1. ordered KSbS0.5TeSe0.5 (P1): mBEEF (remark: doubtful: it includes the strain energy of another functional's geometry) energy of mixing from K2Sb2SSe3 and K2Sb2STe3 in the P1 structure 15.10 meV/atom
2. ordered KSbS0.5Te0.5Se (P1): mBEEF (remark: doubtful: it includes the strain energy of another functional's geometry) energy of mixing from K2Sb2SSe3 and K2Sb2STe3 in the P1 structure 2.134 meV/atom